* Hf2ZrCN in R3m: DFT-PBEsol (remark: without LO-TO splitting) highest optical phonon frequency at Γ 591 cm⁻¹